First-principles data

compound & case & functional & remark & result \\
\hline
short-circuited Au(111)/wurtzite Ga$_{0.67}$Sc$_{0.33}$N(0001)/Au(111) capacitor & single-domain film of 8 cation layers, minority cations ordered in zigzag chains, sharp interfaces, fcc Au electrodes strained to the film lattice & LDA on r2SCAN+rVV10 geometries & not checked against measurements & E$_z$ in the film (+z along the out-of-plane polarization) -2.8 MV/cm \\
zircon-type hafnium(IV) silicate & Sn incorporated on the Hf sublattice (SnHf), spin state with total moment 0 μB for defect charge 0 and 1 μB for defect charge -1 & DD-r2SCAN & one charge is never the lowest (negative U); such barriers missed their lab check, and real ones can be far lower & height of the crossing point above the initial-state minimum in the configuration coordinate diagram, electron capture at q = 0 0.17 eV; activation barrier for capture of an electron at charge 0, Marcus model 0.16 eV \\